Computed values

An O atom (bonded to 2 Ga and 1 Zn; 3.55 Å from the defect) at an O vacancy (charge 0; the missing O was bonded to 1 Ga and 3 Zn; nearest metals Zn at 1.5 Å, Zn at 1.6 Å, Zn at 1.9 Å, Ga at 1.9 Å and Zn at 3.7 Å) in amorphous Ga-Zn oxide (Ga:Zn = 1:1) was studied in r2SCAN meta-GGA (remark: such values missed their lab check; a learned potential made the glass; the sign means little, as η is near 1), where its electric quadrupole coupling constant C_Q of the O-17 nucleus equals -4.49 MHz and its ηQ equals 0.97.
An O atom (bonded to 3 In and 1 Zn; 3.48 Å from the defect) at an O vacancy with one H 2.3 Å away (charge -1; as H on metal; the missing O was bonded to 2 In and 1 Ga; the metals nearest to the vacant site are Ga at 1.4 Å, In at 1.8 Å, In at 2.2 Å, Ga at 3.3 Å and Zn at 3.5 Å) in InGaZnO₄ quenched into the amorphous state at 3 K ps⁻¹ was studied in HSE06 on r2SCAN geometries (remark: such values missed their lab check; a learned potential made the glass; metals trap two of the electrons, and in HSE06 such forms are almost never as stable as charge +1), where its electric quadrupole coupling constant C_Q of the O-17 nucleus equals -2.39 MHz.
Within r2SCAN meta-GGA, an O atom (bonded to 2 In and 2 Zn; 2.63 Å from the defect) at an O vacancy (charge +2; the missing O was bonded to 2 In and 2 Zn; nearest metals In at 2.2 Å, Zn at 2.2 Å, In at 2.4 Å, Zn at 2.5 Å and Zn at 3.2 Å) in amorphous indium zinc oxide with an atomic In:Zn ratio of 1:5 (remark: such values missed their lab check; a learned potential made the glass; the structure isn't a minimum in HSE06) is found to have an electric quadrupole coupling constant C_Q of the O-17 nucleus of 2.72 MHz and a ηQ of 0.85.
An O atom (bonded to 1 In, 1 Ga and 1 Zn; 3.91 Å from the defect) at interstitial H (charge -1; as a hydroxyl; nearest metals Zn at 2.5 Å, In at 2.6 Å, Zn at 2.9 Å, In at 2.9 Å and Zn at 3.4 Å) in a-InGaZnO (In:Ga:Zn = 1:1:4) was studied in HSE06 on r2SCAN geometries (remark: such values missed their lab check; a learned potential made the glass; metals trap two of the electrons, and in HSE06 such forms are almost never as stable as charge +1; includes a lasting rearrangement of the glass), where its electric quadrupole coupling constant C_Q of the O-17 nucleus equals 5.31 MHz.